crystal	system	theory	result
polar o-HfO$_{2}$ with 3.12% of the cations replaced by Ba and 1.56% of the O sites left vacant as compensation	(111) film at -2% biaxial strain, one quasi-random Hf31BaO63 cell	r2SCAN+rVV10	Ba effective coordination number 6.9; d$_{mean}$(Ba), bond length 2.572 Å; Hf effective coordination number 6.7; d$_{mean}$(Hf), bond length 2.115 Å; O effective coordination number 3.3; d$_{mean}$(O), bond length 2.115 Å
vacancy-compensated Ba-doped ZrO$_{2}$ in the antipolar Pbca structure, 3.12% Ba on cation sites, 1.56% V_O on O sites	clamped to the polar phase's (001) plane at -3% biaxial strain, in its own lowest orientation, one quasi-random Zr31BaO63 cell	r2SCAN+rVV10	Ba effective coordination number 7.0; d$_{mean}$(Ba), bond length 2.614 Å; Zr effective coordination number 6.7; d$_{mean}$(Zr), bond length 2.139 Å; O effective coordination number 3.3; d$_{mean}$(O), bond length 2.138 Å